First-principles data

Q: What does r2SCAN on HSE06 geometries give for a cobalt-for-silicon substitution (Co_Si) in 4H-SiC (4H polytype, charge 0, spin 1/2, on the hexagonal site of Si, about Cs symmetry, nucleus: C with 3 Si at 1.85 Å and 1 Co at 1.96 Å, 1.96 Å from the atom with the most spin) (remark: may be spin-contaminated)?
A: The net unpaired spin inside the atomic Voronoi polyhedron is 0.116 electrons.

Task: estimate the PBEsol on HSE06 geometries result for Sb on Si's site next to interstitial C in diamond cubic Si in Fd-3m (charge +2, spin 1/2, about Cs symmetry, nucleus: Si with 4 Si at 2.33 to 2.36 Å, 3.36 Å from the atom with the most spin, mean of 2 alike) (remark: another electronic state than HSE06's).
Answer: net unpaired spin inside the atomic Voronoi polyhedron 0.018 electrons

Task: estimate the HSE result for interstitial titanium (Ti_i) in m-HfO2 (charge -1, spin 1/2, about C1 symmetry, nucleus: Ti with 6 O at 2.05 to 2.64 Å and 3 Hf at 2.51 to 2.79 Å, part of the defect and with the most spin).
Answer: net unpaired spin inside the atomic Voronoi polyhedron 0.475 electrons, s-projected spin magnetization within the atom's PAW sphere 0.010 electrons, spin-up minus spin-down p occupation in the atom's PAW sphere 0.029 electrons and Nd↑ − Nd↓ in the atom's PAW sphere 0.361 electrons

Task: estimate the HSE result for a vacant silicon site (Va_Si) in zinc-blende SiGe in No. 216 (an ordered alloy, charge +1, spin 1/2, about C3v symmetry, nucleus: Si with 4 Ge at 2.40 to 2.41 Å, 9.82 Å from the atom with the most spin, mean of 3 alike) (remark: sensitive to the k-mesh).
Answer: net unpaired spin inside the atomic Voronoi polyhedron 0.006 electrons and spin-up minus spin-down p occupation in the atom's PAW sphere 0.003 electrons

Q: What does r2SCAN on HSE06 geometries give for a phosphorus-for-oxygen substitution (P_O) in alpha-quartz SiO2 in No. 154 (charge +1, spin 1, about C1 symmetry, nucleus: Si with 3 O at 1.58 to 1.60 Å and 1 P at 2.21 Å, 2.21 Å from the atom with the most spin) (remark: the ground state is unsure)?
A: The net unpaired spin inside the atomic Voronoi polyhedron is 0.041 electrons.

Task: estimate the r2SCAN on HSE06 geometries result for interstitial oxygen next to interstitial hydrogen (O_i–H_i) in beta-Si3N4 (charge 0, spin 1/2, about C1 symmetry, nucleus: Si with 4 N at 1.72 to 1.76 Å, 2.82 Å from the atom with the most spin) (remark: this charge is never the stable one).
Answer: net unpaired spin inside the atomic Voronoi polyhedron 0.001 electrons